Calculated properties

| crystal | space group | functional | result |
|---|---|---|---|
| Cs₈Ga₇TcO₁₆(OH)₄ | P1, triclinic | r²SCAN+rVV10 | density 4.87 g/cm³; energy above competing phases 14 meV/atom; cohesive energy 4.39 eV/atom |
| CoTcO₃ | R3̄, rhombohedral | DFT-r2SCAN | density 6.48 g/cm³; cohesive energy 5.33 eV/atom |